With r2SCAN meta-GGA, we obtain for HfUN2 (space group R-3m, rhombohedral) an interband part of Im ε(ω) at a photon energy of 0.5 eV of 43, an interband part of Im ε(ω) at a photon energy of 0.75 eV of 54, an interband part of Im ε(ω) at a photon energy of 1 eV of 33, an interband part of Im ε(ω) at a photon energy of 1.25 eV of 24, an interband part of Im ε(ω) at a photon energy of 1.5 eV of 17 and an interband part of Im ε(ω) at a photon energy of 2 eV of 9.6.
Calculations on Al2Pd8Ti (space group Immm, orthorhombic) with r2SCAN meta-GGA yield a resistivity–mean free path product along the worst axis of 17.7 ×10⁻¹⁶ Ω m².
With r2SCAN meta-GGA, we obtain for In3NbZr4 (space group I4/mcm, tetragonal) a V/N of 22 Å³/atom.
With r²SCAN+U shifted to the HSE06 gap, we obtain for Mn11Fe(PO4)12 (space group Pm) a direct absorption edge (α = 1 μm⁻¹) of 2.94 eV, a calculated E_onset − Eg of 0.01 eV, a direct absorption edge (α = 10 μm⁻¹) of 3.95 eV, a coefficient of direct absorption for 589 nm light of 0.00 per μm and an ideal PCE at 0.5 μm absorber thickness (direct transitions only) of 5.0 %.
With r²SCAN+rVV10, we obtain for GdAtCl2 (space group C2/m) a centroid of the occupied Cl 3p PDOS (E_VBM = 0) of -2.75 eV.
With r2SCAN meta-GGA, we obtain for DyTb2Na3S6 (space group C2/m, monoclinic) a CBM effective mass of 0.54 m_e.
With r2SCAN meta-GGA, we obtain for InNi2Y (space group Pmma, orthorhombic) an elastic stiffness constant C11 of 180 GPa, an elastic stiffness constant C12 of 72.2 GPa, an elastic stiffness constant C13 of 39.7 GPa, an elastic stiffness constant C22 of 166 GPa, an elastic stiffness constant C23 of 82.1 GPa and an elastic stiffness constant C33 of 159 GPa.
Calculations on HfCuNaSeS2 (space group Cmcm, orthorhombic) with r2SCAN meta-GGA yield a CBM effective mass of 0.69 m_e.
Calculations on ZnMg14Sc (space group P4/mmm, tetragonal) with r2SCAN meta-GGA yield an average Sc Bader charge of 0.82 e, an average Mg Bader charge of 0.10 e and an average Zn Bader charge of -2.15 e.
Calculations on CrLaBaO4 (space group I4mm, tetragonal) with r²SCAN+U yield a shear modulus G of 75.7 GPa, a Young's modulus of 193 GPa, a Poisson's ratio of 0.28, a density of 6.59 g/cm³, a bulk modulus B of 144 GPa and a universal anisotropy factor AU of 0.11.
Calculations on Al3PdY3Ge2 (space group P-62m, hexagonal) with r2SCAN meta-GGA yield an unscreened plasma frequency of 3.03 eV, a r.m.s. Fermi speed of 4.45 ×10⁵ m/s, a λ × ρ0 of 25.3 ×10⁻¹⁶ Ω m², a ħω_p,min of 2.67 eV, a maximum plasma energy ħω_p of 3.19 eV and a resistivity–mean free path product along the best axis of 22.7 ×10⁻¹⁶ Ω m².
With r2SCAN meta-GGA, we obtain for RuCrTaTi (space group P4mm, tetragonal) a closest Ti–Cr contact distance of 2.66 Å, a closest Ta–Cr contact distance of 2.67 Å and a closest Ti–Ru contact distance of 2.68 Å.
With r2SCAN meta-GGA, we obtain for PbSrGeO4 (space group P2_12_12_1, orthorhombic) a Vzz at the Sr nucleus of 5.70 ×10²¹ V/m², a quadrupole asymmetry parameter for strontium of 0.18, a Sr NQCC (absolute value) of 42.0 MHz, a highest NQR transition frequency for Sr of 6.99 MHz, a Vzz at the Pb nucleus of -32.4 ×10²¹ V/m² and a quadrupole asymmetry parameter for lead of 0.40.
With r2SCAN meta-GGA, we obtain for MnYGe (space group Pnma, orthorhombic) an unscreened plasma frequency of 1.18 eV, a r.m.s. Fermi speed of 1.41 ×10⁵ m/s, a λ × ρ0 of 53.5 ×10⁻¹⁶ Ω m², a ħω_p,min of 0.92 eV, a maximum plasma energy ħω_p of 1.45 eV and a resistivity–mean free path product along the best axis of 37.1 ×10⁻¹⁶ Ω m².
Calculations on Zr6MgN (space group P-1, triclinic) with r2SCAN meta-GGA yield a real part of the dielectric function at 633 nm of -2.3 and an ε2 at 633 nm of 20.
Calculations on Pt2Pd6NiCa3 (space group R-3m, rhombohedral) with r2SCAN meta-GGA yield an electronic DOS at the Fermi energy of 0.64 per eV per atom.
Calculations on HfLi2S3 (space group C2/m, monoclinic) with r2SCAN meta-GGA yield a splitting of the top two valence bands of 0.00 eV.
With r2SCAN meta-GGA, we obtain for ZnNdPO (space group R-3m, rhombohedral) a shear modulus G of 57.3 GPa, a Young's modulus of 145 GPa, a Poisson's ratio of 0.27, a density of 5.99 g/cm³, a bulk modulus B of 104 GPa and a universal anisotropy factor AU of 0.08.
Calculations on Ir2RuLa6Br3 (space group C2/m, monoclinic) with r²SCAN+rVV10 yield a mean imaginary dielectric constant ε₂ due to interband transitions at wavelengths of 800 to 2500 nm of 13.
With r2SCAN meta-GGA, we obtain for Sc5Fe2Ag (space group I4/mcm) an electronic DOS at the Fermi energy of 0.87 per eV per atom.
Calculations on La3CaAs4 (space group Pm-3m, cubic) with r²SCAN+rVV10 (remark: metallic, and in good metals electrons carry most of the heat) yield a ratio of bulk modulus to shear modulus of 2.18, a longitudinal speed of sound of 4.40 km s⁻¹, a speed of sound (transverse waves) of 2.35 km s⁻¹, an average speed of sound of 2.62 km s⁻¹, a ΘD of 254 K and a minimal lattice thermal conductivity (k_min) of 0.54 W/m·K.
With r2SCAN meta-GGA, we obtain for SnAu8Cu2 (space group Cmmm, orthorhombic) a real part of the dielectric function at 633 nm of -11 and an ε2 at 633 nm of 12.
With r2SCAN meta-GGA, we obtain for ordered Mg4.5Zn0.5In (space group P4/mmm, tetragonal) an electronic DOS at the Fermi energy of 0.39 per eV per atom.
Calculations on Sc3Ru3Ge2Si (space group P-62m) with r2SCAN meta-GGA yield a C_abs/V of a small sphere in water (400–700 nm) of 11 μm²/μm³ and a C_abs/V of a small sphere in water (700–1350 nm) of 2.4 μm²/μm³.